Simulation summary

* Y7Th2C3N3F6 (space group Cm): r2SCAN meta-GGA magnetic moment 0.00 μB per atom
* Ag20Bi2RhThF32 (space group I-42m, no. 121): r2SCAN meta-GGA (remark: the magnetic order is undecided) magnetic moment 0.05 μB per atom